Simulation summary

HLE17 predicts that Ti2RuO6 (P312, no. 149) has a density of states within about 0.2 eV of the Fermi level of 0.311 states/eV per atom, a spin polarisation near the Fermi level of -100 % and a largest spin moment on one atom of 1.400 μB.
PBEsol predicts that In5NAs2Sb2 (R3m) has a density of states within about 0.2 eV of the Fermi level of 0.169 states/eV per atom.
r²SCAN gives Mo6TaNb2 (C2/m, no. 12) (under uniaxial strain of -4.5% in the [100] direction) a density of states within about 0.2 eV of the Fermi level of 0.490 states/eV per atom, an energy relative to the unstrained cell of 28.17 meV/atom and a uniaxial stress, positive in tension of -12.65 GPa.
vdW-DF2 predicts that Nb4Zr (C2/m, no. 12) has a density of states within about 0.2 eV of the Fermi level of 1.720 states/eV per atom.
rSCAN gives Al2MoTa2W3 (Pm, no. 6) a density of states within about 0.2 eV of the Fermi level of 0.502 states/eV per atom.
SCAN gives Al2CoIr (P4/mmm, no. 123) (+1% (001) biaxial strain) a density of states within about 0.2 eV of the Fermi level of 0.213 states/eV per atom, a mean Fermi velocity of 6.477 10⁵ m/s, a spin polarisation near the Fermi level of 28.86 % and a largest spin moment on one atom of 0.653 μB.
PBEsol gives ZnSr2Ba2 (I4/mmm, no. 139) (+2.25% [100] uniaxial strain, lateral dimensions fixed) a density of states within about 0.2 eV of the Fermi level of 1.165 states/eV per atom, an energy relative to the unstrained cell of 1.706 meV/atom and a uniaxial stress, positive in tension of 0.669 GPa.
vdW-DF predicts that Ta4ZnGaC2 (P-6m2) has a density of states within about 0.2 eV of the Fermi level of 0.358 states/eV per atom.
HSE06 predicts that Au2AgIn2Sn (R3m) has a density of states within about 0.2 eV of the Fermi level of 0.314 states/eV per atom.
GAM gives GaFe (Pm-3m, no. 221) (in the unit cell of AgGa) a density of states within about 0.2 eV of the Fermi level of 1.511 states/eV per atom, a mean Fermi velocity of 2.856 10⁵ m/s, a spin polarisation near the Fermi level of -74.02 % and a largest spin moment on one atom of 3.076 μB.
LDA predicts that Cu4AuU (F-43m, no. 216) (+2.4% [001] uniaxial strain, lateral dimensions fixed) (remark: not the ground state) has a density of states within about 0.2 eV of the Fermi level of 2.062 states/eV per atom, a spin polarisation near the Fermi level of 82.92 % and a largest spin moment on one atom of 1.331 μB.
r²SCAN predicts that Pb6ScCa (P4/mmm, no. 123) (remark: doubtful) has a density of states within about 0.2 eV of the Fermi level of 0.577 states/eV per atom.
r²SCAN predicts that Pt3YbB2 (P6/mmm, no. 191) (remark: doubtful: two programs disagree under PBEsol) has a density of states within about 0.2 eV of the Fermi level of 0.257 states/eV per atom.
r²SCAN+rVV10 gives SnWS2Se2 (R3m, no. 160) (pressure: 4.5 GPa) a density of states within about 0.2 eV of the Fermi level of 0.133 states/eV per atom.
r²SCAN gives Ni4PtFe3 (Pmmm, no. 47) (under uniaxial strain of +1% in the [100] direction) a density of states within about 0.2 eV of the Fermi level of 0.675 states/eV per atom, a spin polarisation near the Fermi level of -56.85 % and a largest spin moment on one atom of 3.144 μB.
PBEsol predicts that Sn2Cu5Ni (Pmm2, no. 25) (in the unit cell of AgCu5Sn2) has a density of states within about 0.2 eV of the Fermi level of 0.381 states/eV per atom.
LDA gives TaRhCoPt (Pmmm) (+1% uniaxial strain along [001]) a density of states within about 0.2 eV of the Fermi level of 0.746 states/eV per atom, a mean Fermi velocity of 2.883 10⁵ m/s, a spin polarisation near the Fermi level of -1.18 %, a largest spin moment on one atom of 0.181 μB, an energy relative to the unstrained cell of 1.250 meV/atom and a uniaxial stress, positive in tension of 3.152 GPa.
PBEsol gives Ga3InCo4La2 (P-4m2, no. 115) (+1% [001] uniaxial strain, lateral dimensions fixed) a density of states within about 0.2 eV of the Fermi level of 0.643 states/eV per atom, an energy relative to the unstrained cell of 0.733 meV/atom and a uniaxial stress, positive in tension of 1.638 GPa.
rMS-RPBEl predicts that SnV2S5Te (P3m1) has a density of states within about 0.2 eV of the Fermi level of 0.125 states/eV per atom, a spin polarisation near the Fermi level of 72.79 % and a largest spin moment on one atom of 1.236 μB.
r²SCAN gives PtLaGe2 (Cmcm, no. 63) (under uniaxial strain of +3.6% in the [010] direction) a density of states within about 0.2 eV of the Fermi level of 0.346 states/eV per atom, an energy relative to the unstrained cell of 9.024 meV/atom and a uniaxial stress, positive in tension of 3.728 GPa.
LDA gives Mg4Pd3Zn (R-3m) a density of states within about 0.2 eV of the Fermi level of 0.349 states/eV per atom.
r²SCAN gives Hf2N (dihafnium nitride) (I4_1/amd, no. 141) a density of states within about 0.2 eV of the Fermi level of 0.402 states/eV per atom.
sX-LDA predicts that Ti2TaC (Cmmm, no. 65) has a density of states within about 0.2 eV of the Fermi level of 0.582 states/eV per atom and a mean Fermi velocity of 3.581 10⁵ m/s.
r²SCAN+SOC gives CdZn3Ca3 (Imm2, no. 44) a density of states within about 0.2 eV of the Fermi level of 0.682 states/eV per atom.
r²SCAN gives LaB4C4 (P-6m2, no. 187) (+1.2% (0001) biaxial strain) a density of states within about 0.2 eV of the Fermi level of 0.419 states/eV per atom, an energy relative to the unstrained cell of 6.152 meV/atom and a mean in-plane stress, positive in tension of 6.205 GPa.
LDA predicts that SnCuHf (P-62m, no. 189) (remark: doubtful: the k-mesh, or the interpolation on it, may be too coarse) has a density of states within about 0.2 eV of the Fermi level of 0.475 states/eV per atom.
PBEsol predicts that Al3Ag2 (P-3m1, no. 164) has a density of states within about 0.2 eV of the Fermi level of 0.316 states/eV per atom.
MS0 gives Nb2Ti3C4 (C2/m, no. 12) (-3.6% (010) biaxial strain) a density of states within about 0.2 eV of the Fermi level of 0.320 states/eV per atom.
WC gives Cu3Au-type InPt3 (under uniaxial strain of +1.6% in the [110] direction) a density of states within about 0.2 eV of the Fermi level of 0.768 states/eV per atom and a mean Fermi velocity of 3.890 10⁵ m/s.
r²SCAN gives MnCo7 (Im-3m) a density of states within about 0.2 eV of the Fermi level of 0.749 states/eV per atom, a spin polarisation near the Fermi level of -63.26 % and a largest spin moment on one atom of 3.485 μB.
r²SCAN predicts that BaCa6 (R-3) has a density of states within about 0.2 eV of the Fermi level of 1.411 states/eV per atom.
r²SCAN gives Ge7Sn (P-43m) a density of states within about 0.2 eV of the Fermi level of 0.016 states/eV per atom, a shear modulus (Hill average) of 46.81 GPa, a Young's modulus (Hill average) of 113.4 GPa, an elastic constant C11 of 111.7 GPa, an elastic constant C12 of 42.20 GPa and an elastic constant C44 of 57.16 GPa.